Calculated properties

HSE run on rhombohedral AlF3, substitutional Be on the Al site (BeAl) (remark: a lower state may be missing; the host's gap may be too narrow; not checked against measurements) finished: (+/0) donor level above the valence band = 1.49 eV, donor ionization energy (+/0) = 9.04 eV, acceptor ionization energy (0/-) = 1.86 eV, (0/-) acceptor level below the conduction band = 8.68 eV
G0W0@r2SCAN + r2SCAN relaxation energies run on Al7BN8 [Cm], H at an interstitial site (H_i), ordered alloy (remark: a lower state may be missing; the host's gap may be too narrow; not converged with the cell's size; not checked against measurements) finished: (+/-) transition level above the valence band = 3.78 eV
r2SCAN+rVV10 with HSE06 band edges run on ordered InAs0.25P0.75 [P-43m], Al at an interstitial site (Al_i), ordered alloy (remark: a lower state may be missing; an unsure finite-size correction) finished: (3+/2+) triple donor level above the valence band = 0.67 eV, (3+/2+) triple donor level below the conduction band = 0.48 eV
r²SCAN run on 4H-CSi, H at an interstitial site complexed with a C antisite on the Si site (H_i–C_Si), most stable configuration of each charge state (remark: its two charges lie on unlike sites or axes; not checked against measurements) finished: acceptor ionization energy (0/-) = 2.17 eV, pressure dependence of the (0/-1) level above E_V, d(E_T − E_V)/dP = 10 meV/GPa, ∂(E_CBM − ε(0/-1))/∂P = -8 meV/GPa
G0W0@r2SCAN + r2SCAN relaxation energies run on β-N4Si3, substitutional H on the N site (HN), Wyckoff 2c, CN = 3 (Si), d_avg = 1.73 Å (remark: the host's gap may be too narrow; not converged with the cell's size; not checked against measurements) finished: (2+/0) transition level above the valence band = 2.31 eV, (0/2-) transition level above the valence band = 4.79 eV
r²SCAN run on quartz (O2Si) [P3_221], N at an interstitial site (N_i), M_tot = 1 μ_B at q = -2, M_tot = 0 μ_B at q = -3, metastable state at q = -3 (remark: one charge is never the lowest (negative U); an unsure charge correction; this method missed its lab check) finished: (2-/3-) triple acceptor level above the valence band = 5.95 eV, (2-/3-) triple acceptor level below the conduction band = 0.66 eV
HSE run on 2H-Se2W, Ta at an interstitial site (Ta_i) (remark: a lower state may be missing; spin-orbit coupling matters here, and is left out; less sure for a partly filled d or f shell; a charge may not be stable; this method missed its lab check) finished: (0/2-) transition level above the valence band = 1.38 eV, (0/2-) transition level below the conduction band = 0.13 eV
DD-RSH-CAM + a hydrogenic model with r2SCAN's band mass run on GaInO4Zn [R3m], substitutional H on the O site (HO), substitutional site 3a, first coordination shell 1 × Ga and 3 × Zn, average site-to-neighbour distance 1.98 Å (remark: the host's gap may be too wide; this method missed its lab check) finished: (+/0) donor level above the valence band = 4.44 eV, donor ionization energy (+/0) = 0.03 eV
r2SCAN+rVV10 + SOC run on an adatom of Au on free-standing monolayer 1T-ZrS2 (remark: a shallow level, mostly set by the cell's size; depends on the cell's size; such values missed their lab check) finished: (+/0) donor level above the valence band = 1.28 eV, donor ionization energy (+/0) = 0.22 eV, charge-state transition energy E(+1/0) on the absolute vacuum scale = -5.48 eV
dielectric-dependent range-separated hybrid r2SCAN run on S-vacancy defect in suspended monolayer GeS with the puckered, black-phosphorus-like structure (remark: such values missed their lab check) finished: (+/0) donor level above the valence band = 0.81 eV, donor ionization energy (+/0) = 2.65 eV, charge-state transition energy E(+1/0) on the absolute vacuum scale = -5.33 eV, acceptor ionization energy (0/-) = 2.45 eV, (0/-) acceptor level below the conduction band = 1.01 eV, charge-state transition energy E(0/-1) on the absolute vacuum scale = -3.69 eV
rev-vdW-DF2 run on Se on S's site in free-standing monolayer 1T-HfS2 (remark: such values missed their lab check) finished: (2+/0) transition level above the valence band = -0.63 eV, (2+/0) transition level below the conduction band = 1.85 eV, charge-state transition energy E(+2/0) on the absolute vacuum scale = -7.14 eV
r2SCAN+rVV10 + SOC run on an adatom of H on free-standing monolayer 1T-PtSe2 (remark: such values missed their lab check) finished: (+/0) donor level above the valence band = 0.30 eV, donor ionization energy (+/0) = 1.09 eV, charge-state transition energy E(+1/0) on the absolute vacuum scale = -5.45 eV, acceptor ionization energy (0/-) = 1.33 eV, (0/-) acceptor level below the conduction band = 0.06 eV, charge-state transition energy E(0/-1) on the absolute vacuum scale = -4.42 eV